compound & case & functional & remark & result \\
\hline
amorphous Ga-Zn oxide (Ga:Zn = 1:5) & O atom (neighbours Ga at 2.03 Å (which has 5 O), Zn at 2.03 Å (4 O), Zn at 2.07 Å (4 O), Zn at 2.12 Å (4 O)), defect-free, quenched sample 6, 1 eV broadening, energy scale calibrated to ZnO's measured peak & LAK with a full core hole on r²SCAN geometries & not checked against measurements; a learned potential made the glass & peak cross-section of the O K-edge absorption (the only peak) 1.26 Mb \\
a-InGaZnO4 at a low density of 4.75 g/cm³ & O atom (of a hydroxyl; neighbours In at 2.24 Å (which has 6 O), In at 2.25 Å (6 O), In at 2.25 Å (5 O); H at 0.977 Å; 0.98 Å from the defect) at interstitial H (charge +1; as a hydroxyl; nearest metals In at 2.8 Å, In at 2.8 Å, Ga at 2.8 Å, In at 2.9 Å and Ga at 2.9 Å), smeared by 1 eV, energy axis anchored to the peak position measured for ZnO & r²SCAN with half a core hole & not checked against measurements; a learned potential made the glass & peak cross-section of the O K-edge absorption (1st of 2 peaks) 0.76 Mb; peak cross-section of the O K-edge absorption (2nd of 2 peaks) 2.00 Mb \\
amorphous Ga-Zn oxide (Ga:Zn = 1:2) & O atom (neighbours Zn at 1.95 Å (which has 3 O), Zn at 1.99 Å (4 O), Ga at 2.06 Å (5 O), Zn at 2.11 Å (5 O); 2.63 Å from the defect) at an O vacancy (charge +2; the missing O was bonded to 4 Zn; nearest metals Zn at 2.2 Å, Zn at 2.6 Å, Zn at 2.8 Å, Ga at 3.1 Å and Zn at 3.3 Å), 1 eV broadening, energy scale calibrated to ZnO's measured peak & LAK with a full core hole on r²SCAN geometries & not checked against measurements; a learned potential made the glass; includes a lasting rearrangement of the glass & peak cross-section of the O K-edge absorption (1st of 3 peaks) 1.15 Mb; peak cross-section of the O K-edge absorption (2nd of 3 peaks) 0.67 Mb; peak cross-section of the O K-edge absorption (3rd of 3 peaks) 0.42 Mb \\
amorphous InZnO_x (In/Zn = 1/2) & O atom (neighbours Zn at 1.97 Å (which has 4 O), In at 2.09 Å (5 O), In at 2.17 Å (6 O), In at 2.28 Å (5 O)), quenched sample no. 6, free of defects, convolved with a 1 eV broadening function, energies calibrated on the observed peak of ZnO & LAK with a full core hole on r²SCAN geometries & not checked against measurements; a learned potential made the glass & peak cross-section of the O K-edge absorption (1st of 2 peaks) 0.67 Mb; peak cross-section of the O K-edge absorption (2nd of 2 peaks) 1.07 Mb \\
amorphous InGaO_x (In/Ga = 2/1) & O atom (neighbours Ga at 1.92 Å (which has 6 O), Ga at 1.97 Å (5 O), In at 2.06 Å (5 O); 2.52 Å from the defect) at an O vacancy (charge 0; the missing O was bonded to 2 In and 1 Ga; nearest metals Ga at 1.5 Å, In at 1.9 Å, In at 2.4 Å, In at 3.2 Å and Ga at 3.3 Å), smeared by 1 eV, energy axis anchored to the peak position measured for ZnO & r²SCAN with half a core hole & not checked against measurements; a learned potential made the glass & peak cross-section of the O K-edge absorption (1st of 3 peaks) 0.88 Mb; peak cross-section of the O K-edge absorption (2nd of 3 peaks) 0.81 Mb; peak cross-section of the O K-edge absorption (3rd of 3 peaks) 1.10 Mb \\
amorphous InGaO_x (In/Ga = 1/5) & O atom (neighbours Ga at 1.83 Å (which has 4 O), Ga at 1.84 Å (4 O), Ga at 1.95 Å (5 O)), quenched sample no. 7, free of defects, convolved with a 1 eV broadening function, energies calibrated on the observed peak of ZnO & LAK with a full core hole on r²SCAN geometries & not checked against measurements; a learned potential made the glass & peak cross-section of the O K-edge absorption (1st of 3 peaks) 1.09 Mb; peak cross-section of the O K-edge absorption (2nd of 3 peaks) 0.82 Mb; peak cross-section of the O K-edge absorption (3rd of 3 peaks) 0.52 Mb \\
amorphous In-Zn oxide (In:Zn = 1:5) & O atom (neighbours Zn at 1.89 Å (which has 4 O), Zn at 1.91 Å (4 O), Zn at 1.93 Å (4 O)), defect-free, quenched sample 1, 1 eV broadening, energy scale calibrated to ZnO's measured peak & LAK with a full core hole on r²SCAN geometries & not checked against measurements; a learned potential made the glass & peak cross-section of the O K-edge absorption (1st of 3 peaks) 0.96 Mb; peak cross-section of the O K-edge absorption (2nd of 3 peaks) 0.70 Mb; peak cross-section of the O K-edge absorption (3rd of 3 peaks) 0.56 Mb \\